First-principles data

r2SCAN predicts that Zr2VAu (space group P4/mmm) has a mean Bader charge (Zr) of 1.03 e, a mean Bader charge (V) of -0.38 e and a mean Bader charge (Au) of -1.67 e. Measurements on HgS (P3221) find a bulk modulus of 19.4 GPa (α (cinnabar), 298 K). r²SCAN+rVV10 gives cinnabar (mercury sulfide) (space group #154) a gap slope with pressure of -168 meV/GPa, a calculated gap slope with log volume of 4.09 eV, a calculated least direct gap slope with log volume of 3.87 eV and a hydrostatic bulk modulus of 24.3 GPa. r2SCAN predicts that Ca4IrSn8 (space group Pmm2) has a states at the Fermi level per eV per atom of its element (Ca 3d) of 0.40, a states at the Fermi level per eV per atom of its element (Ir 5d) of 0.56, a states at the Fermi level per eV per atom of its element (Sn 5s) of 0.065 and a states at the Fermi level per eV per atom of its element (Sn 5p) of 0.45. r2SCAN gives Rh6SrAs4 (space group #187) a mean Bader basin volume (Sr) of 15.9 Å³, a mean Bader basin volume (Rh) of 16.1 Å³ and a mean Bader basin volume (As) of 15.5 Å³. r2SCAN predicts that GaInPd2Sc4 (space group #166) has an absorption of a small sphere in water (400 to 700 nm) of 18 μm²/μm³ and an absorption of a small sphere in water (700 to 1350 nm) of 12 μm²/μm³. r2SCAN gives Nb2VW3Mo6 (space group Immm) a states at the Fermi level per eV per atom of its element (Nb 4d) of 0.33, a states at the Fermi level per eV per atom of its element (V 3d) of 0.52, a states at the Fermi level per eV per atom of its element (W 5d) of 0.29 and a states at the Fermi level per eV per atom of its element (Mo 4d) of 0.36. r2SCAN predicts that Zn3CrTi4 (space group #123) has a largest spin moment within a sphere of 1.55 μB. r2SCAN gives Sr2PtAu3 (space group Pmm2) a reflectance (450 nm) of 39 %, a reflectance (550 nm) of 38 %, a reflectance (633 nm) of 39 % and a reflectance (650 nm) of 39 %. r²SCAN+U gives VMgTl2F6 (space group #225) an electrons per atom (filled shells, Tl 6s) of 1.9, a band centre from the valence band top (filled shells, Tl 6s) of -4.52 eV, an electrons per atom (filled shells, Tl 6p) of 0.5, a band centre from the valence band top (filled shells, Tl 6p) of -6.12 eV, an electrons per atom (filled shells, V 3d) of 3.4 and a band centre from the valence band top (filled shells, V 3d) of -0.68 eV. HSE06 gives CeLa3Cs4S8 (space group #166) a calculated band gap of 2.92 eV. r2SCAN gives Ir2InGa2 (space group I4/mmm) an interband ε2 (0.5 eV) of 14, an interband ε2 (0.75 eV) of 22, an interband ε2 (1 eV) of 28, an interband ε2 (1.25 eV) of 36, an interband ε2 (1.5 eV) of 30 and an interband ε2 (2 eV) of 17. r2SCAN predicts that Bi2ZnSc6 (space group #189) has an absorption of a small sphere in water (400 to 700 nm) of 16 μm²/μm³ and an absorption of a small sphere in water (700 to 1350 nm) of 5.2 μm²/μm³. r2SCAN predicts that In2ScSr (space group #51) has an energy of formation of -0.52 eV/atom. r2SCAN gives ULa2Ba3N6 (space group #12) a nearest neighbours (U–N) of 2.22 Å, a nearest neighbours (La–N) of 2.60 Å and a nearest neighbours (Ba–N) of 2.77 Å. r²SCAN+rVV10 gives K2PbCl8 (space group C2/m) an electron density of states mass of 6.2 m_e, an effective density of conduction states at 300 K of 3.9e+20 per cm³, a distance to the next conduction band of 1.51 eV, a hole mass of 13 m_e, a hole density of states mass of 10 m_e and an effective density of valence states at 300 K of 8.1e+20 per cm³. r2SCAN predicts that ordered YSn0.5Ge0.5 (space group #11) has a shear modulus of 47.8 GPa, a Young's modulus of 119 GPa, a Poisson ratio of 0.24, a density of 6.09 g/cm³, a hydrostatic bulk modulus of 75.8 GPa and a universal anisotropy index of 1.0. r2SCAN gives Ga6InMg2 (space group #71) a resistivity times mean free path along worst axis of 20.0 ×10⁻¹⁶ Ω m². r2SCAN gives BiCaCsF6 (space group #74) a mean Bader charge (Cs) of 0.94 e, a mean Bader charge (Ca) of 1.68 e, a mean Bader charge (Bi) of 2.25 e and a mean Bader charge (F) of -0.81 e. r2SCAN predicts that Zn2Pd3Zr (space group #164) (remark: metallic, and in good metals electrons carry most of the heat) has a bulk over shear modulus of 8.59, a longitudinal sound speed of 4.29 km/s, a transverse sound speed of 1.36 km/s, a mean sound speed of 1.55 km/s, a Debye temperature of 185 K and a minimum lattice thermal conductivity of 0.63 W/(m K). r²SCAN+U gives AuCoNa2O4 (space group #38) a mean electron mass of 2.10 m_e. r2SCAN predicts that YPtCu (space group Cmcm) has a mean Bader basin volume (Y) of 14.8 Å³, a mean Bader basin volume (Pt) of 25.6 Å³ and a mean Bader basin volume (Cu) of 15.4 Å³. r2SCAN predicts that AlZnAu2Ca (space group #119) has a states at the Fermi level per eV per atom of its element (Ca 3d) of 0.51, a states at the Fermi level per eV per atom of its element (Au 5d) of 0.089, a states at the Fermi level per eV per atom of its element (Zn 3d) of 0.008 and a states at the Fermi level per eV per atom of its element (Al 3p) of 0.64. r2SCAN gives ZnPd4La (space group #65) a bulk modulus of 130 GPa. r2SCAN predicts that Ho4Zn5Ge6 (space group Cmc21) has a plasma frequency of 1.34 eV, a rms Fermi velocity of 4.21 ×10⁵ m/s, a resistivity times mean free path of 125 ×10⁻¹⁶ Ω m², a lowest plasma frequency of 1.00 eV, a highest plasma frequency of 1.54 eV and a resistivity times mean free path along best axis of 98.6 ×10⁻¹⁶ Ω m².